crystal, space group, case, theory, remark, result
CsKI2O6, "Pm, no. 6", -, SOGGA, -, electron effective mass m* 0.51 m₀
La6MnRu11Sb12, Cmm2, -, r²SCAN, -, "near-Fermi-level density of states (DOS, window half-width ≈ 0.4 eV) 0.578 states/eV per atom; spin polarisation of the electronic states near the Fermi level -6.28 %; highest spin moment of any atom 3.753 Bohr magnetons"
BaPt4Si4, I4/m, "(001) surface, 9.2 Å film", HSE06, -, "near-Fermi-level density of states (DOS, window half-width ≈ 0.2 eV) 0.283 states/eV per atom"
ε-MoO3, -, "Pd incorporated on the Mo sublattice, site fraction 1/8", LDA, -, computed energy gap between occupied and unoccupied states 0.000 eV
TiCoNiCu, "F-43m, no. 216", "Rh incorporated on the Ni sublattice, site fraction 1/8", LDA, doubtful: it includes the strain energy of another functional's geometry, substitution energy -0.40 eV
Rh3CoAl4, "P4/mmm, no. 123", -, PBEsol, -, net magnetization 0.03 Bohr magnetons per atom
CsIBr2, R-3m, "(10-10) surface, 11.1 Å film", HSE06, -, surface energy per unit area 0.07 J/m²
ScAu8Ag2, -, "(100) film, about 14 Å thick (on the ordered crystal's own axes), with Zn for the outermost Ag", r²SCAN, -, WF 4.37 eV
BaRuZnP, "P4/nmm, no. 129", "(100) facet, 5.9-Å-thick slab", optB88-vdW, doubtful: it includes the strain energy of another functional's geometry, surface energy per unit area 0.99 J/m²
Nb3W3PtAl, "R3, no. 146", -, PBEsol, -, E_f -0.17 eV per atom
Cs3RbPt2Bi4, "Amm2, no. 38", -, PET-OMat-S (machine-learned potential), -, G_VRH 6.02 GPa; modulus of elasticity (Hill average) 15.76 GPa; maximum zone-centre vibrational frequency of the computational cell 171.0 1/cm; Poisson's ratio (Voigt–Reuss–Hill average) 0.309; polycrystalline longitudinal elastic wave velocity v_l 1.806 km s⁻¹; transverse elastic wave velocity in the polycrystal 0.950 km s⁻¹
K2Li3Br5, "C2/m, no. 12", "neutral F interstitial, 30 atoms per supercell", HSE06, -, computed widest band gap in the vicinity of the Fermi level 3.983 eV; computed energy gap between occupied and unoccupied states 1.619 eV; net spin magnetisation per cell 1 Bohr magnetons; highest spin moment of any atom 0.387 Bohr magnetons
CaHOF, "Pmn21, no. 31", "(100) facet, 7.0-Å-thick slab", r2SCAN+rVV10, -, computed band gap 4.96 eV
CsRb4I5, "R-3m, no. 166", "(11-20) facet, 5.2-Å-thick slab", r²SCAN, -, ionisation energy 5.64 eV
CdSnPSb, "I212121, no. 24", "Ga incorporated on the Sn sublattice, site fraction 1/8", HSE06, -, computed widest band gap in the vicinity of the Fermi level 0.279 eV; computed energy gap between occupied and unoccupied states 0.000 eV
ZrTiN2, "I41/amd, no. 141", "(001) facet, 8.8-Å-thick slab", SCAN+rVV10, -, WF 2.26 eV